When a (010)-oriented slab of NiCuMg₂Ge₂ (thickness ≈ 12 Å, indexed as {001} in the underlying tetragonal cell) is calculated with hybrid DFT (HSE06), the DOS within ~0.2 eV of E_F is 0.423 states/eV per atom.

When Ca3PtAl3Sn2 (P-62m) is calculated with DFT-LDA, the DOS within ~0.2 eV of E_F is 0.373 states/eV per atom.

We ran DFT (PBEsol) on the (010) surface of TaZr₃N₂ (#63) (11.0 Å thick layer) and found that its DOS within ~0.2 eV of E_F is 0.704 states/eV per atom.

We ran hybrid DFT (HSE06) on a (0001)-oriented slab of Ag₃Au₂ (slab thickness ca. 12 Å, Miller indices {111} in the underlying cubic lattice, Pd substitution at the outermost Ag positions) and found that its DOS within ~0.2 eV of E_F is 0.404 states/eV per atom.

When the (11-20) surface of CaSrBa₂ (#160) (4.2 Å thick layer) is calculated with DFT (PBEsol) (remark: doubtful: the cells may differ in a second way, such as a distortion that only some of them made, so their differences needn't come from the stated change), the DOS within ~0.2 eV of E_F is 1.995 states/eV per atom.

When the (100) surface of GaAg₂BaGe (#129) (9.1 Å thick layer) is calculated with DFT (PBEsol), the DOS within ~0.2 eV of E_F is 0.607 states/eV per atom.

When ZrScN₂ (#166) is calculated with WC, the DOS within ~0.2 eV of E_F is 0.246 states/eV per atom and the Fermi velocity averaged over the Fermi surface is 8.080 10⁵ m/s.

We ran vdW-DF2 on the (001) surface of PdLaGe₂ (#63) (8.8 Å thick layer) and found that its DOS within ~0.2 eV of E_F is 0.517 states/eV per atom.

We ran DFT (r2SCAN) on the (101) surface of Ir₂BaAs₂ (#139) (15.4 Å thick layer) and found that its DOS within ~0.2 eV of E_F is 0.369 states/eV per atom.

When LaYInGa (P4mm) is calculated with DFT-LDA, the DOS within ~0.2 eV of E_F is 0.618 states/eV per atom and the Fermi velocity averaged over the Fermi surface is 3.564 10⁵ m/s.

We ran HISS on the (10-10) surface of Sc3ZnAl3Si2 (P-62m) (11.6 Å film) and found that its DOS within ~0.2 eV of E_F is 0.224 states/eV per atom.

We ran DFT (r2SCAN) on a (100)-oriented slab of GaCu₂Ca₂ (ca. 8 Å thick) and found that its DOS within ~0.2 eV of E_F is 0.438 states/eV per atom.

We ran hybrid DFT (HSE06) on the (100) surface of Sn₅Mg₂ (#127) (5.2 Å thick layer) (remark: doubtful) and found that its DOS within ~0.2 eV of E_F is 0.434 states/eV per atom.

We ran r2SCAN+D3(BJ) on the (100) surface of Y₄CS₃ (#139) (13.4 Å thick layer) and found that its DOS within ~0.2 eV of E_F is 0.344 states/eV per atom.

When the (10-11) surface of Cu₆Pt (#148) (12.9 Å thick layer) is calculated with MS0, the DOS within ~0.2 eV of E_F is 0.354 states/eV per atom.

We ran DFT (PBEsol) on the (001) surface of Co₂IrCr (#63) (6.0 Å thick layer) (remark: doubtful) and found that its DOS within ~0.2 eV of E_F is 0.959 states/eV per atom, its spin polarization around the Fermi energy is -26.52 % and its largest local spin magnetic moment μ_spin is 1.809 μ_B.

When a (001)-oriented slab of WNb₂ (~10 Å thick, outermost Nb replaced by Si) is calculated with optPBE-vdW, the DOS within ~0.2 eV of E_F is 0.667 states/eV per atom.

When CoLaSb₂ (#129) is calculated with DFT (PBEsol), the DOS within ~0.2 eV of E_F is 0.596 states/eV per atom, the spin polarization around the Fermi energy is 13.33 % and the largest local spin magnetic moment μ_spin is 0.818 μ_B.

When the (100) surface of NiIrSrSb₂ (#129) (13.6 Å thick layer) is calculated with hybrid DFT (HSE06), the DOS within ~0.2 eV of E_F is 0.472 states/eV per atom.

When the (11-20) surface of PdPt (#187) (4.1 Å thick layer) is calculated with r2SCAN+SOC (remark: doubtful), the DOS within ~0.2 eV of E_F is 2.012 states/eV per atom.

We ran SOGGA on the (11-20) surface of BaLaAu4 (P6/mmm) (7.1 Å film) (remark: doubtful) and found that its DOS within ~0.2 eV of E_F is 0.488 states/eV per atom.

When the (10-10) surface of NiAs-type AlP (9.3 Å thick layer) is calculated with HSE12, the DOS within ~0.2 eV of E_F is 0.074 states/eV per atom.

When the (100) surface of Ir₃Y (#12) (4.3 Å thick layer) is calculated with optPBE-vdW, the DOS within ~0.2 eV of E_F is 1.162 states/eV per atom.

When Cu₉Ag (#65) is calculated with hybrid DFT (HSE06), the DOS within ~0.2 eV of E_F is 0.223 states/eV per atom.

When the (11-20) surface of AlNb₄C₂As (#187) (8.0 Å thick layer) is calculated with r2SCAN+D3(BJ), the DOS within ~0.2 eV of E_F is 0.619 states/eV per atom.

When Ni₂RhFe (#139) is calculated with HSE12s, the DOS within ~0.2 eV of E_F is 0.346 states/eV per atom, the spin polarization around the Fermi energy is -45.38 % and the largest local spin magnetic moment μ_spin is 3.600 μ_B.

When the (110) surface of ZnNbSc₂ (#123) (4.3 Å thick layer) is calculated with rVV10, the DOS within ~0.2 eV of E_F is 1.052 states/eV per atom.

We ran DFT (PBEsol) on the (110) surface of Co₂TiSc (#225) (4.3 Å thick layer) and found that its DOS within ~0.2 eV of E_F is 1.010 states/eV per atom and its largest local spin magnetic moment μ_spin is 0.000 μ_B.

When the (001) surface of TaGe (#198) (10.2 Å thick layer) is calculated with DFT (PBEsol), the DOS within ~0.2 eV of E_F is 0.425 states/eV per atom.

We ran DFT (PBEsol) on the (110) surface of V2Mo (I4/mmm) (6.4 Å film) and found that its DOS within ~0.2 eV of E_F is 1.296 states/eV per atom.

We ran DFT (r2SCAN) on the (110) surface of Rh₂ZrHf₃ (#123) (4.6 Å thick layer) and found that its DOS within ~0.2 eV of E_F is 0.875 states/eV per atom.

When a (100) film of Pt2AgZn2 (about 7 Å thick (on the ordered crystal's own axes), with Rh for the outermost Pt) is calculated with DFT (r2SCAN), the DOS within ~0.2 eV of E_F is 0.777 states/eV per atom.